Simulation summary

* LiMn2N2Na (space group P4mm): r²SCAN+rVV10 net spin moment 0.0 Bohr magnetons per atom
* cubic perovskite sodium niobium oxide: DFT (PBE) ρ 4.33 g/cm3, formation energy ΔEcp relative to the most competing phases 38 meV atom⁻¹, E_coh per atom 5.97 eV/atom; vs observed: NaNbO3 (orthorhombic, Pbcm): density 4.55 g/cm³
* AuLi2TaTe4 (space group I222): r²SCAN+rVV10 calculated Eg 1.4 eV
* FeLiNi2O4 (space group P4_122): r²SCAN+U ρ 5.60 g/cm3, formation energy ΔEcp relative to the most competing phases 5 meV atom⁻¹